rVV10 gives Ca2HFBrCl (I212121) a bulk modulus K of 33 GPa. GGA-PBEsol predicts that InAl3As3Sb (R3m) has a bulk modulus K of 62 GPa. SevenNet-0 (machine-learned potential) gives Fe5Co (P-1) a bulk modulus K of 135 GPa. PET-MAD-S 1.6 (machine-learned potential) gives MoAl2 (Cmcm) a bulk modulus K of 146 GPa. GGA-PBEsol gives ZrCu₂Ga (P6₃/mmc) a bulk modulus K of 144 GPa. r²SCAN predicts that WC-type ZrSe (P6̄m2) has a bulk modulus K of 126 GPa. PET-OMAD-S (machine-learned potential) predicts that CsAsH (C2/m) has a bulk modulus K of 10 GPa. GGA-PBEsol gives YRhBi₂ (C2/m) a bulk modulus K of 73 GPa. PET-OMat-S (machine-learned potential) gives FeCo₅Ga₄ (P4/mmm) a bulk modulus K of 172 GPa. GGA-PBEsol predicts that Zr₃Ti₂NbN₆ (P3m1) has a bulk modulus K of 285 GPa. PET-MAD-S 1.6 (machine-learned potential) gives Y₆ZnSe₅ (C2/m) a bulk modulus K of 70 GPa. MACE-MPA-0 (machine-learned potential) predicts that ScTiIrNi (F4̄3m) has a bulk modulus K of 165 GPa. PET-OMat-S (machine-learned potential) gives RbCdSbBr₃Cl₃ (P1) a bulk modulus K of 11 GPa. GGA-PBEsol gives Zr3Ti2Zn (P4/mmm) a bulk modulus K of 103 GPa. PET-MAD-S 1.6 (machine-learned potential) predicts that ordered YAs₀.₅Sb₀.₅ (P6₃/mmc) has a bulk modulus K of 65 GPa. PET-OMAD-S (machine-learned potential) gives Na₂LiRhH₆ (Fm3̄m) a bulk modulus K of 41 GPa. SevenNet-0 (machine-learned potential) gives InAl₂P₂Sb (P3m1) a bulk modulus K of 61 GPa. GGA-PBEsol predicts that Pb₂SnSTe₂ (P3m1) has a bulk modulus K of 49 GPa. MACE-MPA-0 (machine-learned potential) predicts that CrZn₄ (I4/m) has a bulk modulus K of 76 GPa. r²SCAN predicts that NiCu₃ (R3̄m) has a bulk modulus K of 180 GPa. GGA-PBEsol predicts that MoNi₂Si₂ (P4/mbm) has a bulk modulus K of 231 GPa. rVV10 gives ZrSn₂S₅Se (Cm) a bulk modulus K of 34 GPa. GGA-PBEsol predicts that PtPd4Ni4 (I4/mmm) has a bulk modulus K of 217 GPa. GGA-PBEsol gives SrCaU₂O₈ (P2/m) a bulk modulus K of 150 GPa.